DFT results

intermetallic Nb$_6$RhPd (No. 123) by r²SCAN → shear modulus 76 GPa, Young's modulus of elasticity 202 GPa
intermetallic VW$_3$ (No. 71) by r²SCAN → shear modulus 128 GPa, Young's modulus of elasticity 335 GPa
samarium aluminum sulfide (Sm$_3$AlS$_6$) (No. 36) by r²SCAN → shear modulus 30 GPa, Young's modulus of elasticity 80 GPa
YAl2 (Fd-3m) by r²SCAN → shear modulus 69 GPa, Young's modulus of elasticity 163 GPa
Ba$_3$Sb$_2$S$_7$ (No. 15) by r2SCAN+rVV10 → shear modulus 18 GPa, Young's modulus of elasticity 45 GPa
RbNbTeO$_6$ (No. 74) by r²SCAN → shear modulus 90 GPa, Young's modulus of elasticity 217 GPa
InGe2Sb (I-42d) by r2SCAN+rVV10 → shear modulus 30 GPa, Young's modulus of elasticity 77 GPa
Al2SiTe (C2/m) by r2SCAN+rVV10 → shear modulus 22 GPa, Young's modulus of elasticity 54 GPa